At the MS1 level, cubic PdMg7C4 (Fd-3m) (far pair) (remark: doubtful) shows a pair binding energy (negative = bound) of -1.082 eV.
According to DFT (LDA), Cr9Li2Si16 (C2) (middle pair) (remark: doubtful: it includes the strain energy of another functional's geometry) has a pair binding energy (negative = bound) of 0.467 eV.
According to HISS, Ba7Tl12Zn2S14 (P1) (middle pair) (remark: doubtful: it includes the strain energy of another functional's geometry) has a pair binding energy (negative = bound) of -0.613 eV.
According to DFT-r2SCAN, monoclinic Sn2Hf2Ge4SO15 (Cm) (middle pair) (remark: doubtful: it includes the strain energy of another functional's geometry) has a pair binding energy (negative = bound) of -0.342 eV.
At the DFT (LDA) level, monoclinic Sn4Pb8S9BrSe2 (Cm) (far pair) (remark: doubtful: a label or description may not fit the structure that was computed) shows a pair binding energy (negative = bound) of 0.235 eV.
At the r²SCAN+D3(BJ) level, Ga10Al6PSe13S2 (Pm) (close pair) (remark: doubtful) shows a pair binding energy (negative = bound) of -0.162 eV.
According to DFT-r2SCAN, triclinic Au18Pt2Pd13 (P1) (middle pair) (remark: doubtful: it includes the strain energy of another functional's geometry) has a pair binding energy (negative = bound) of 0.183 eV.
At the DFT-HSE06 level, triclinic ZnZr8O9 (P1) (close pair) (remark: doubtful: it includes the strain energy of another functional's geometry) shows a pair binding energy (negative = bound) of -0.672 eV.
At the DFT-r2SCAN level, monoclinic MnMg11B4N12 (Cm) (close pair) (remark: doubtful: the reference from which the result counts may be unsound) shows a pair binding energy (negative = bound) of -0.614 eV.
At the DFT-PBEsol level, tetragonal NiGa7Co8 (I4/mmm) (close pair) (remark: doubtful: the cells may be in different spin or electronic states, so their differences needn't come from the stated change) shows a pair binding energy (negative = bound) of 0.361 eV.
According to PET-OMat-S (machine-learned potential), monoclinic AuSi7C8 (Cm) (close pair) has a pair binding energy (negative = bound) of -1.180 eV.
According to r²SCAN+D3(BJ), trigonal Ti3Hf3TeS5Se6 (P31m) (middle pair) (remark: doubtful: the reference from which the result counts may be unsound) has a pair binding energy (negative = bound) of -0.491 eV.
At the DFT-PBEsol level, monoclinic GaAl11Cu2Ti2 (C2/m) (middle pair) (remark: doubtful: the cells may differ in a second way, such as a distortion that only some of them made, so their differences needn't come from the stated change) shows a pair binding energy (negative = bound) of 0.059 eV.
According to PET-OMat-S (machine-learned potential), tetragonal W8Ge2GaSi13 (I4mm) (close pair) has a pair binding energy (negative = bound) of 0.082 eV.
According to MS-B86bl, Ta4Ir4Al7Pb (Fmm2) (close pair) (remark: doubtful: it includes the strain energy of another functional's geometry) has a pair binding energy (negative = bound) of -0.193 eV.
At the HISS level, triclinic Sn5InO3F3Br3 (P1) (middle pair) (remark: doubtful: it includes the strain energy of another functional's geometry) shows a pair binding energy (negative = bound) of -0.833 eV.